First-principles data

With r2SCAN, we obtain for potassium diffusion via vacancies in AlOs (space group Pm-3m) (substitutional on the Os site, paired with V_Os) a Bader charge on K at the saddle point of 0.47 e, a m_K at the TS of 0 μB, a relaxation volume at the saddle point of 15.8 Å3, a closest K-Al contact in the saddle-point configuration of 2.72 Å and a closest K-Os contact in the saddle-point configuration of 2.97 Å.